compound; space group; theory; result
In₂YRbCl₆; R3; r²SCAN+rVV10; theoretical band gap 3.7 eV
TiAmSbO₆; P312; r²SCAN; "hole mass (in the ab plane) 8.7 m_e; hole mass (along c) 8.2 m_e"
Cu₃GeF₈; C222; r²SCAN+U; formation energy -1.9 eV per atom
Bi₃NaO₄Br₂; Amm2; HSE06; theoretical band gap 3.2 eV
CsPuAs₂O₈; P-3; r²SCAN+U; net magnetic moment 0.2 μB per atom
Cs3MnO4; Imm2; HSE06; theoretical band gap 3.8 eV
W4Mo; I4/m; r²SCAN; bulk modulus 311 GPa
ZnNi₄Ca₂Ge₃; P-4m2; r²SCAN; "quadrupole coupling size (Zn) 6.60 MHz; highest NQR line (Zn) 1.98 MHz"
Ca3Mg2Al; P4/mmm; r²SCAN; states at the Fermi level 0.63 per eV per atom
PmPo; Fm-3m; r²SCAN+rVV10; "shear modulus 18.0 GPa; Young's modulus 49.0 GPa; Poisson ratio 0.36; density 8.82 g/cm³; hydrostatic bulk modulus 58.9 GPa; universal anisotropy index 22"
Fe₃GeC; C2/c; r²SCAN; "electrons per atom (filled shells, C 2p) 3.6; band centre from the Fermi level (filled shells, C 2p) -5.52 eV"
AgScSi; Pnma; r²SCAN; "reflectance (450 nm) 48 %; reflectance (550 nm) 53 %; reflectance (633 nm) 57 %; reflectance (650 nm) 57 %"
MoCrSr₂O₆; C2/m; r²SCAN+U shifted to the HSE06 gap; "refractive index at long wavelengths 2.38; electronic permittivity 5.69; refractive index at 589 nm 2.59; birefringence at long wavelengths 0.172; birefringence at 589 nm 0.353; onset of direct absorption at 1 per μm 2.73 eV"
Mo₃Nb₄Ti; Pmmm; r²SCAN; "field gradient Vzz (Ti) -0.60 ×10²¹ V/m²; field gradient's asymmetry (Ti) 0.05; quadrupole coupling size (Ti) 3.59 MHz; highest NQR line (Ti) 0.770 MHz"
Ti₂SbS; R3m; r²SCAN; volume 18 Å³ per atom
Li3CeY2Se6; C2/m; r²SCAN; "nearest neighbours (Li–Se) 2.79 Å; nearest neighbours (Y–Se) 2.87 Å; nearest neighbours (Ce–Se) 2.95 Å"